First-principles data

CdAg<sub>2</sub>SiSTe<sub>3</sub> (#8) by DFT (PBEsol) → bulk modulus 48 GPa
CuPt<sub>2</sub>W (#123) by HSE06 hybrid DFT → bulk modulus 236 GPa
La<sub>2</sub>MgSr (#225) by HSE06 hybrid DFT → bulk modulus 26 GPa
Ru<sub>2</sub>VSi (#123) by PET-MAD-S 1.6 (machine-learned potential) → bulk modulus 228 GPa
InAgAuPd (#47) by DFT (PBEsol) → bulk modulus 141 GPa
Ga<sub>3</sub>Rh<sub>2</sub>RuSc<sub>3</sub> (#189) by DFT (PBEsol) → bulk modulus 137 GPa
Nb<sub>3</sub>HfCN<sub>3</sub> (#221) by r2SCAN meta-GGA → bulk modulus 313 GPa
Mo<sub>3</sub>TiS<sub>5</sub>Te<sub>3</sub> (#156) by HSE06+D3(BJ) → bulk modulus 63 GPa